According to PET-OMat-S (machine-learned potential), trigonal Cs2MoI3Br3 in P-3m1 (superlattice period 2 + 2) has an elastic constant C44 of 0.47 GPa and a Poisson's ratio (Hill average) of 0.329.

At the r2SCAN+D4 level, tetragonal lithium metathioborate in I-42d shows a hole mass (harmonic mean over directions) of 0.492 m_e and a median energy of the optical transitions of 7.314 eV.

At the vdW-DF-C09 level, trigonal LuScH2Br4 in P-3m1 (superlattice period 2 + 2) shows a hole mass (harmonic mean over directions) of 1.804 m_e.

At the SevenNet-0 (machine-learned potential) level, monoclinic ZrTaV2GeSi in Pm (superlattice period 2 + 2) shows a formation energy of -0.63 eV per atom.

According to r2SCAN-L, monoclinic Li4CaPbP2H2 in C2/m (superlattice period 2 + 2) (remark: doubtful: it includes the strain energy of another functional's geometry) has a formation energy of -0.57 eV per atom.

At the DFT (PBEsol) level, monoclinic Mg3ZnSeSTe2 in Pm (superlattice period 2 + 2) shows a mean electron effective mass of 0.19 electron masses.

According to r2SCAN meta-GGA, Heusler Fe2TiSi has a hole mass (harmonic mean over directions) of 0.499 m_e.

According to rVV10, L12 FePt3 in Pm-3m (remark: not the ground state) has a density of states within about 0.4 eV of the Fermi level of 1.136 states/eV per atom, a spin polarisation near the Fermi level of -39.29 %, a largest spin moment on one atom of 3.285 μB, a magnetocrystalline anisotropy (positive for an easy axis) of 0.000 meV/atom, a magnetocrystalline anisotropy per volume (positive for an easy axis) of 0.000 MJ/m³ and an orbital moment of the most magnetic element of 0.094 μB. Experiment gives it an ordered moment of 3.3 μB (Cu3Au type, for Fe, atomically ordered, neutron diffraction). Experiment gives FePt3 (chemically disordered, Fm-3m) a magnetic anisotropy constant of 0.006 MJ/m³ (film, uniaxial Ku, disordered by ion irradiation).

According to r2SCAN meta-GGA, orthorhombic TaCuNiPd in Pmm2 (superlattice period 2 + 2) has a density of 12.55 g/cm³, a mean distance to the nearest neighbour of 2.598 Å, a lattice constant a of 4.427 Å, a lattice constant b of 10.69 Å, a lattice constant c of 4.580 Å and a mean distance from Ni to its 12 nearest neighbours of 2.661 Å.

At the MACE-MPA-0 (machine-learned potential) level, cubic Gd3GaO in Pm-3m shows a volume of 22.0 Å³ per atom.

At the N12-SX level, tetragonal In2Ga2P2AsSb in P-4 (superlattice period 2 + 2) shows a calculated band gap of 1.24 eV.

At the AM05 level, orthorhombic Cr10SnGe in Cmmm (superlattice period 1 + 1) (remark: doubtful: it includes the strain energy of another functional's geometry) shows a formation energy of 0.06 eV per atom.

According to WC, rhombohedral Hf2Au2InGa in R3m (superlattice period 1 + 1) has a volume of 20.9 Å³ per atom.

At the r2SCAN meta-GGA level, tetragonal Mg2Ag2AsP in P4/nmm (superlattice period 4 + 4) shows a density of 5.596 g/cm³, a mean distance to the nearest neighbour of 2.662 Å, a lattice constant a of 4.007 Å, a lattice constant c of 27.37 Å, a mean distance from P to its 9 nearest neighbours of 2.770 Å and a mean distance from As to its 9 nearest neighbours of 2.814 Å.

According to r2SCAN meta-GGA, tetragonal LiHg2InSe2S2 in P-4 (superlattice period 2 + 2) has a density of 5.951 g/cm³, a mean distance to the nearest neighbour of 2.509 Å, a lattice constant a of 5.914 Å, a lattice constant c of 11.89 Å, a mean distance from Se to its 4 nearest neighbours of 2.612 Å and a mean distance from S to its 4 nearest neighbours of 2.523 Å.

According to r2SCAN meta-GGA, monoclinic HgCu2SbSe2S2 in Cm (superlattice period 2 + 2) has a volume of 23.4 Å³ per atom.

According to HSE06 hybrid DFT, hexagonal Sc2InS in P63/mmc has a density of states within about 0.4 eV of the Fermi level of 0.406 states/eV per atom.

According to mBEEF, tetragonal CoNiGa2 in P4/mmm (superlattice period 1 + 1) has a density of states within about 0.4 eV of the Fermi level of 0.436 states/eV per atom.

At the r2SCAN meta-GGA level, tetragonal Zr8NiPtAl2 in P422 shows a formation energy of -0.46 eV per atom.

At the HSE06 hybrid DFT level, chalcopyrite ZnSnP2 in I-42d shows a hole mass (harmonic mean over directions) of 0.200 m_e.

At the rSCAN level, trigonal Ca2MgH6 in P-3m1 (remark: doubtful: it includes the strain energy of another functional's geometry) shows a formation energy of -0.50 eV per atom.

At the DFT (PBEsol) level, CsCl-type rhodium aluminide shows a volume of 13.1 Å³ per atom.

At the r2SCAN meta-GGA level, tetragonal Ta2V in P4/mmm shows a density of states within about 0.4 eV of the Fermi level of 1.443 states/eV per atom.

At the HSE06 hybrid DFT level, monoclinic Ag2ScAlO4 in P2/m (superlattice period 1 + 1) shows a hole mass (harmonic mean over directions) of 0.857 m_e.